PBE0 run on cubic InCs₃F₆ (Fm3̄m, #225) finished: calculated band gap = 7.86 eV
TPSS run on tetragonal Pb₃MgS₂SeTe (I4mm, #107), +1.6% [110] uniaxial strain finished: calculated band gap = 0.54 eV
HSE06+D3 run on monoclinic auric chloride (P2₁/c, #14), -1.5% [100] uniaxial strain finished: calculated band gap = 2.58 eV
HSE06 run on tetragonal PtPd₂Yb (P4/mmm, #123), under biaxial strain of -1.6% in the (001) plane finished: calculated band gap = 0.00 eV